DFT results

Task: estimate the rVV10 result for rhombohedral tin sesquiselenide [R-3m].
Answer: ΔHf -0.37 eV/atom

Q: What does r²SCAN+SOC give for hexagonal ScPtGa [P63/mmc]?
A: The ΔHf is -1.14 eV/atom.

Task: estimate the WC result for tetragonal CdZnSSe [P-4m2] (remark: doubtful: it includes the strain energy of another functional's geometry).
Answer: ΔHf -0.65 eV/atom

Task: estimate the AM05 result for tetragonal Cs2GeClBr5 [I4mm].
Answer: ΔHf -1.52 eV/atom

Task: estimate the DFT (PBEsol) result for monoclinic Rb3Cr3TeS5 [Cm].
Answer: ΔHf -0.81 eV/atom

Q: What does PET-OMat-S (machine-learned potential) give for tetragonal Y2IrPdC [P4/mmm]?
A: The ΔHf is -0.72 eV/atom.

Q: What does MS0 give for Au3Al [P63/mmc]?
A: The ΔHf is -0.34 eV/atom.

Task: estimate the DFT (r2SCAN) result for CaLaNi2As2 [P-3m1].
Answer: ΔHf -1.06 eV/atom

Q: What does BEEF-vdW give for orthorhombic Nb2MoAl9 [Fmmm]?
A: The ΔHf is -0.39 eV/atom.

Task: estimate the r²SCAN+D4 result for tetragonal lithium metaborate.
Answer: ΔHf -2.64 eV/atom
In the lab, LiBO2 (P21/c) shows a formation enthalpy of -1032.2 kJ/mol (298.15 K).

Task: estimate the hybrid DFT (HSE06) result for orthorhombic La2AuNi2 [Immm].
Answer: ΔHf -0.47 eV/atom

Q: What does PBEsol+D3 give for rhombohedral Na2SrPbI6 [R3]?
A: The ΔHf is -1.61 eV/atom.